{"compound": "PdCoNiAuIn6", "space_group": "Pm, No. 6", "method": "DFT (LDA)", "density of states within about 0.2 eV of the Fermi energy [states/eV per atom]": 0.368}
{"compound": "Mn2CrGeS6", "space_group": "R3, No. 146", "system": "ε_[0001] = +4.5%, uniaxial", "method": "optB88-vdW", "density of states within about 0.2 eV of the Fermi energy [states/eV per atom]": 0.499, "spin polarisation in the vicinity of the Fermi level [%]": -82.85, "maximum site-projected spin moment [Bohr magnetons]": 2.547}
{"compound": "intermetallic HfZr2Ag", "space_group": "P4/mmm, No. 123", "system": "biaxially strained by +2% in the (110) plane, cell otherwise fixed", "method": "DFT-PBEsol", "density of states within about 0.2 eV of the Fermi energy [states/eV per atom]": 0.834, "average electron speed at the Fermi level [10⁵ m/s]": 2.692, "strain energy [meV per atom]": 11.31, "average in-plane normal stress (+ tensile, − compressive) [GPa]": 4.516}
{"compound": "bismuth aluminum oxide (Bi3AlO)", "space_group": "Pm-3m, No. 221", "method": "mBEEF", "density of states within about 0.2 eV of the Fermi energy [states/eV per atom]": 0.596}
{"compound": "intermetallic ZrPd2Ga", "space_group": "P63/mmc, No. 194", "method": "DFT-HSE06", "density of states within about 0.2 eV of the Fermi energy [states/eV per atom]": 0.480}
{"compound": "intermetallic Sr2PtZn3Ga4", "space_group": "P-4m2, No. 115", "method": "WC", "density of states within about 0.2 eV of the Fermi energy [states/eV per atom]": 0.443}
{"compound": "BaNiPdP4", "space_group": "I-4m2", "system": "-0.5% uniaxial strain along [100]", "method": "DFT-PBEsol", "density of states within about 0.2 eV of the Fermi energy [states/eV per atom]": 0.360, "strain energy [meV per atom]": 0.078, "uniaxial stress (tension positive) [GPa]": -0.235}
{"compound": "CuInSn", "space_group": "F-43m", "system": "+2% uniaxial strain along [100], other dimensions held", "method": "DFT-PBEsol", "density of states within about 0.2 eV of the Fermi energy [states/eV per atom]": 0.370, "average electron speed at the Fermi level [10⁵ m/s]": 11.64, "strain energy [meV per atom]": 2.259, "uniaxial stress (tension positive) [GPa]": 1.881}
{"compound": "RhPdO2 delafossite", "method": "LAK", "density of states within about 0.2 eV of the Fermi energy [states/eV per atom]": 0.143}
{"compound": "Ag4Co", "space_group": "Ibam", "method": "DFT-r2SCAN", "density of states within about 0.2 eV of the Fermi energy [states/eV per atom]": 0.619, "spin polarisation in the vicinity of the Fermi level [%]": -54.56, "maximum site-projected spin moment [Bohr magnetons]": 1.915}
{"compound": "VMoSi3C5", "space_group": "P3m1", "method": "DFT-r2SCAN", "density of states within about 0.2 eV of the Fermi energy [states/eV per atom]": 0.273}
{"compound": "dhcp Al", "space_group": "P63/mmc, No. 194", "system": "biaxially strained by +2.25% in the (0001) plane, cell otherwise fixed", "method": "DFT-r2SCAN", "density of states within about 0.2 eV of the Fermi energy [states/eV per atom]": 0.365, "average electron speed at the Fermi level [10⁵ m/s]": 13.60, "strain energy [meV per atom]": 11.26, "average in-plane normal stress (+ tensile, − compressive) [GPa]": 4.442}